Calculated properties

The (010) surface of TiNbSiGe (space group Cm) (9.1 Å film) was studied in revPBE, where its calculated bandgap equals 0.00 eV.
A neutral Ba vacancy (V$_{\mathrm{Ba}}$) in tetragonal Ba$_{2}$NbO$_{6}$Ti (space group P4/mmm) (30 atoms per supercell) was studied in DFT-PBEsol, where its mean outward NN displacement Δr around the defect equals 0.041 Å and its largest displacement of a host atom equals 0.190 Å.
cubic As$_{3}$Li$_{4}$PZn$_{4}$ (space group P$\bar{4}$3m) was studied in DFT-PBE (remark: doubtful), where its ε(0) equals 18.6.
The (100) surface of Y2AlSi2 (space group Immm) (4.1 Å film) was studied in DFT-PBE (remark: doubtful: it includes the strain energy of another functional's geometry), where its surface energy equals 1.28 J/m2.
Within MS2, a neutral Ge antisite on the C site (Ge$_{\mathrm{C}}$) (site 1 of 3) in monoclinic C$_{3}$Ge$_{2}$Si$_{7}$ (space group Cm) (36-atom cell, chemical potentials of the pure elements) (remark: doubtful: it includes the strain energy of another functional's geometry) is found to have an E$_{form}$ of -1.08 eV.
Zn substituting for Co in B2 CoFe (space group Pm-3m) (1 in 16) was studied in DFT-PBE (remark: doubtful), where its N(E) within ~0.4 eV of E$_{F}$ equals 0.728 states/eV per atom and its spin polarization ratio near the Fermi energy equals -56.75 %.
Within PBE+D3, a sheet of β-gallium selenide (space group P6$_{3}$/mmc) (1-layer slab) is found to have an E$_{vac}$ − E$_{VBM}$ of 5.85 eV. Experiment gives GaSe (phase not stated) an ionisation energy of 5.4 eV.
Within DFT-PBEsol, B at the Si position (B$_{\mathrm{Si}}$) in willemite-II silicon nitride (space group I$\bar{4}$3d) (1 in every 12 substituted) is found to have a total spin magnetic moment of the cell of 1 μ_B and a largest local spin magnetic moment μ$_{spin}$ of 0.064 μ_B.